Simulation summary

crystal & space group & method & total magnetic moment per atom [Bohr magnetons per atom] \\
\hline
BiNi$_2$Y$_5$ & I4/mcm, no. 140 & DFT-r2SCAN & 0.00 \\